First-principles data

Formula & Space group & Functional & CIE 1976 lightness & Color coordinate a* & b* & CIE 1976 a,b chroma \\
\hline
PbMn7O12 & Im-3, cubic & r2SCAN+U & 50 & 0.00 & 7 & 7 \\
Y2Cu7In3 & P2/m, monoclinic & DFT (r2SCAN) & 74 & 9 & -1 & 9 \\
VFeNiSi & F-43m, cubic & DFT (r2SCAN) & 76 & -2 & -3 & 3 \\
Ti8Mo2Ir & C2/m, monoclinic & DFT (r2SCAN) & 79 & 0.00 & 2 & 2 \\
Sr3Ga3Si & C2/m, monoclinic & DFT (r2SCAN) & 75 & 0.00 & 1 & 1 \\
ZnIn6Ga & Amm2, orthorhombic & DFT (r2SCAN) & 96 & 0.00 & 0.00 & 0.00 \\
YPtSi2 & Immm, orthorhombic & DFT (r2SCAN) & 73 & -2 & 0.00 & 2 \\
Nb5V2Mo5 & C2/m, monoclinic & DFT (r2SCAN) & 82 & 0.00 & 1 & 1 \\